First-principles data

compound	space group	case	functional	remark	result
alpha-quartz SiO2	#154	Cu at an interstitial site (Cu_i), charge 0, spin 1/2, about C2 symmetry	DD-PBE0 on HSE06 geometries	this charge is never the stable one	N↑ − N↓ summed over all Cu atoms 0.35 electrons; N↑ − N↓ summed over all O atoms 0.43 electrons; N↑ − N↓ summed over all Si atoms 0.21 electrons
NH2(ads) on HfN(100), mixed Hf–N termination	-	1.03 nm² cell	r²SCAN+rVV10//rev-vdW-DF2	not checked against measurements; the program warned about an electronic state	E_form per adsorbate (mean, 1.0 nm⁻², reference states NH3(g), H2(g)) -1.34 eV; E_form per adsorbate (mean, 7.8 nm⁻², reference states NH3(g), H2(g)) -1.50 eV; E_form per adsorbate (mean, 9.7 nm⁻², reference states NH3(g), H2(g)) -1.44 eV; E_form per adsorbate (mean, 11.7 nm⁻², reference states NH3(g), H2(g)) -1.31 eV
Si3Ge (P-4m2) at a substitutional In doping level of 1.5×10²¹/cm³ (4.17% of Si positions)	-	ordered alloy, periodic array of neutral dopants, site beside 2 Si and 2 Ge, at the undoped r2SCAN lattice, site symmetry mm2, no spin-orbit coupling	DFT-r2SCAN	the same calculation in HSE06 missed its lab check; another form is close in energy, and other methods may prefer it	rigid-band optical mass of the undoped host at the same hole density 0.373 m₀; unscreened ħω_p (undoped host, rigid bands, same hole concentration) 2.36 eV
β-Si3N4(0001) with 6.0 F and 6.0 NH per nm² and adsorbed CH4	-	coverage 0.67 per nm², intact	rev-vdW-DF2//r²SCAN+rVV10	not checked against measurements	binding energy to the surface (negative if bound) -0.14 eV